Calculated properties

ωB97X-D3(BJ) gives gaseous SnCl3(dmae) (name: trichloro(2-dimethylaminoethoxo)tin) a smallest Cl–Sn–N bond angle of 86 °, a maximum Cl-Sn-N angle of 168 °, a smallest Cl–Sn–O bond angle of 93 °, a maximum Cl-Sn-O angle of 131 ° and an angle N-Sn-O of 77 °.